DFT results

[AlMe2(OiPr)]2 adsorbed on hydroxylated α-Al2O3(0001), with 15.3 bridging OH per nm², coverage 0.73 per nm², intact / r2SCAN+rVV10 / minimum nonbonded H(ads)···O(surf) distance 2.37 angstrom / largest change in aluminum-oxygen bond length on adsorption 0.011 angstrom
NH2 adsorbed on α-cristobalite SiO2(101) with 4.9 Si-CH3 per nm², coverage 0.61 per nm², intact / r2SCAN+rVV10 / minimum nonbonded H(ads)···O(surf) distance 2.31 angstrom / largest change in nitrogen-hydrogen bond length on adsorption 0.002 angstrom